According to rMS-RPBEl, tetragonal WO3 (P4/ncc) has a computed electronic band gap of 0.69 eV. As measured, WO3 (P21/c) has a band gap of 2.8 eV (approximate).
At the DFT (r2SCAN) level, a (010) thin film of Y<sub>2</sub>GeAs (thickness: approx. 11 Å, indexing: ordered cell) shows an electron work function of 3.84 eV.
According to DFT (r2SCAN), neutral Vac<sub>N</sub> (site 4 of 6) in Ti<sub>2</sub>N<sub>2</sub>O (P1, No. 1) (simulation box of 30 atoms) has an average outward breathing displacement of the defect's nearest neighbours of 0.206 Å and a maximum displacement of a host atom from its unrelaxed position of 0.426 Å.
At the DFT (PBEsol) level, BaSrCdPBi (Cmc2<sub>1</sub>, No. 36) shows a mean atomic volume of 31.5 Å3/atom.